| Crystal | Space group | Method | Remark | Result |
|---|---|---|---|---|
| Sc2Ni3Rh3B4 | Cmmm | PET-OMat-S (machine-learned potential) | - | formation energy -0.55 eV per atom |
| intermetallic Pt4NbV3 | I4/mmm | DFT-r2SCAN | without LO-TO splitting | highest zone-center phonon frequency 263 cm⁻¹ |
| Ru4RhAl5 | P4/mmm | DFT-PBEsol | - | resistivity at 300 K 8.9 μΩ cm |
| intermetallic ScCo2In | Fm-3m | DFT-HSE06 | - | bulk modulus 149 GPa |
| intermetallic SrCaPd2Au8 | Imm2 | DFT (LDA) | doubtful: it includes the strain energy of another functional's geometry | energy of mixing from SrPdAu4 and CaPdAu4 in the P-6m2 structure -1.069 meV/atom |
| intermetallic TaCoIr2 | I-4m2 | PBEsol+DMFT | - | largest lasting moment of a d shell in the paramagnet 0.246 μB; largest instantaneous moment of a d shell 1.502 μB; mass enhancement of the quasiparticles 1.204 |
| LaZnPO | P4/nmm | AM05 | - | formation energy -1.87 eV per atom |
| CdIn2GeAs4 | I-42m | HISS+SOC | - | calculated band gap 0.76 eV |
| MgSc2Se4 (magnesium scandium selenide) | R-3m | mTASK | - | hole mass (harmonic mean over directions) 1.281 m_e |
| Cu2GeS3 | Cmc2_1 | DFT-PBEsol | doubtful | hole mass (harmonic mean over directions) 0.464 m_e |
| PbHg3Te4 (lead mercury telluride) | P-43m | PET-MAD-S 1.6+D3(BJ) (machine-learned potential) | - | volume 37.9 Å³ per atom |
| CaYS2 (calcium yttrium sulfide) | P6_3/mmc | DFT-r2SCAN | - | resistivity at 300 K 28.7 μΩ cm |
| ZrMo2O8 (zirconium molybdenum oxide) | C2/m | PET-OMat-S+D3(BJ) (machine-learned potential) | without LO-TO splitting | highest zone-center phonon frequency 945 cm⁻¹ |
| AgZn2AlS2O2 | Fmm2 | r²SCAN+D4 | doubtful | static dielectric constant 9.8 |
| Be2Si2P3Sb | C2 | DFT-HSE06 | - | bulk modulus 89 GPa |
| intermetallic ZrAgCd2 | P4/mmm | MACE-MPA-0 (machine-learned potential) | without LO-TO splitting | highest zone-center phonon frequency 148 cm⁻¹ |